{"formula": "ScNb₂B₆", "sg": "No. 191", "xc": "r2SCAN", "electron-phonon resistivity at 300 K [μΩ·cm]": 7.9}
{"formula": "Y₄ZrRuRhN", "sg": "No. 5", "xc": "PBEsol", "electron-phonon resistivity at 300 K [μΩ·cm]": 164.6}
{"formula": "LuNi2CuZn2", "sg": "Cmmm", "xc": "PBEsol", "electron-phonon resistivity at 300 K [μΩ·cm]": 9.3}
{"formula": "Ca₄ZnGa₃", "sg": "No. 25", "xc": "r2SCAN", "electron-phonon resistivity at 300 K [μΩ·cm]": 52.7}
{"formula": "MgZr3N4", "sg": "Pm-3m", "xc": "r2SCAN", "electron-phonon resistivity at 300 K [μΩ·cm]": 16.8}
{"formula": "Na₂TaWO₆", "sg": "No. 148", "xc": "PBEsol", "electron-phonon resistivity at 300 K [μΩ·cm]": 11.1}
{"formula": "Ag₆TlSe", "sg": "No. 63", "xc": "r2SCAN", "electron-phonon resistivity at 300 K [μΩ·cm]": 14.4}
{"formula": "Ni₃PtZn₄", "sg": "No. 139", "xc": "r2SCAN", "electron-phonon resistivity at 300 K [μΩ·cm]": 4.2}
{"formula": "MoCoB", "sg": "Pnma", "xc": "r2SCAN", "electron-phonon resistivity at 300 K [μΩ·cm]": 40.5}
{"formula": "MnP-type PdSi", "lab value": "resistivity = 20 μΩ cm", "xc": "r2SCAN", "electron-phonon resistivity at 300 K [μΩ·cm]": 14.9}
{"formula": "NdB2C", "sg": "R-3m", "xc": "r2SCAN", "electron-phonon resistivity at 300 K [μΩ·cm]": 34.9}
{"formula": "Hf₃O", "sg": "No. 162", "xc": "r2SCAN", "electron-phonon resistivity at 300 K [μΩ·cm]": 52.5}